First-principles data

tetragonal BaTiO$_{3}$, W incorporated on the Ti sublattice ($\mathrm{W_{Ti}}$) by DD-RSH-CAM (remark: the perfect host is probably unstable at 0 K; a further charge may be stable) => upper limit of the stable charge-state range 2 e, lowest stable charge state 0.00 e
sinoite (Si$_{2}$ON$_{2}$), P incorporated on the O sublattice ($\mathrm{P_{O}}$) by hybrid DFT (HSE06) (remark: the carriers may be the host's own; a charge may not be stable; not checked against measurements) => upper limit of the stable charge-state range 3 e
alpha-SnO in P4/nmm, Sb on Sn's site by DD-RSH-CAM (remark: a further charge may be stable; this method missed its lab check) => upper limit of the stable charge-state range 1 e, lowest stable charge state 0.00 e
zinc-blende GaAs in F-43m, interstitial Li by DD-RSH-CAM (remark: a lower state may be missing; this method missed its lab check) => upper limit of the stable charge-state range 1 e, lowest stable charge state 0.00 e
ordered Ge$_{0.25}$Si$_{0.75}$ in P$\bar{4}$m2, #115, Au incorporated on the Ge sublattice ($\mathrm{Au_{Ge}}$), chemically ordered alloy by hybrid DFT (HSE06) (remark: this method missed its lab check) => upper limit of the stable charge-state range 1 e, lowest stable charge state -1 e
sellaite (MgF$_{2}$), In incorporated on the Mg sublattice ($\mathrm{In_{Mg}}$) by hybrid DFT (HSE06) (remark: this method missed its lab check) => upper limit of the stable charge-state range 1 e, lowest stable charge state -1 e
3R-MoS$_{2}$, Re incorporated on the Mo sublattice ($\mathrm{Re_{Mo}}$) by hybrid DFT (HSE06) => upper limit of the stable charge-state range 1 e, lowest stable charge state 0.00 e
zinc-blende Ge$_{0.5}$Si$_{0.5}$ in F$\bar{4}$3m, #216, Mg incorporated on the Ge sublattice ($\mathrm{Mg_{Ge}}$) by r2SCAN with HSE06 band edges (remark: a charge may not be stable) => upper limit of the stable charge-state range 0.00 e
YAl$_{3}$N$_{4}$ in Cm, #8, As incorporated on the N sublattice ($\mathrm{As_{N}}$), chemically ordered alloy, 2a site, 4 Al neighbors, mean bond length 2.02 Å by DD-RSH-CAM (remark: a lower state may be missing; a further charge may be stable; the carriers may be the host's own; a charge may not be stable) => upper limit of the stable charge-state range 4 e
ZnTe in F-43m, interstitial W by DD-RSH-CAM (remark: a lower state may be missing; this method missed its lab check) => upper limit of the stable charge-state range 3 e, lowest stable charge state -2 e
GeAsSe in Pnna, #52, interstitial C ($\mathrm{C_{i}}$) by r2SCAN+rVV10 with HSE06 band edges (remark: a lower state may be missing; a further charge may be stable) => upper limit of the stable charge-state range 1 e, lowest stable charge state -2 e
bixbyite Y$_{2}$O$_{3}$, Bi incorporated on the Y sublattice ($\mathrm{Bi_{Y}}$), Wyckoff 8a site, 6-fold coordinated by O, mean neighbour distance 2.28 Å by r2SCAN with HSE06 band edges (remark: a further charge may be stable) => upper limit of the stable charge-state range 2 e, lowest stable charge state -2 e
α-Si3N4 in P31c, Se on N's site, on the 6c site with 3 Si neighbours at a mean 1.73 Å by hybrid DFT (HSE06) (remark: a further charge may be stable; this method missed its lab check) => upper limit of the stable charge-state range 1 e, lowest stable charge state -3 e
zinc-blende InAs in F-43m, interstitial W by r2SCAN+rVV10 with HSE06 band edges (remark: a lower state may be missing; a further charge may be stable; this method missed its lab check) => upper limit of the stable charge-state range 3 e, lowest stable charge state 1 e
m-HfO$_{2}$, H incorporated on the O sublattice ($\mathrm{H_{O}}$), substitutional on Wyckoff letter e (multiplicity 4), CN(Hf) = 3, CN(O) = 1, overall mean neighbour distance 2.19 Å by hybrid DFT (HSE06) (remark: this method missed its lab check) => upper limit of the stable charge-state range 1 e, lowest stable charge state -1 e
h-BN in P6$_{3}$/mmc, #194, Y incorporated on the B sublattice ($\mathrm{Y_{B}}$) by r2SCAN+rVV10 with HSE06 band edges => upper limit of the stable charge-state range 1 e, lowest stable charge state -1 e